Calculated properties

## triclinic O₂₀Pa₉Sr [P-1]
r2SCAN meta-GGA results
nearest neighbours (Pa–O): 2.28 Å
nearest neighbours (Sr–O): 2.52 Å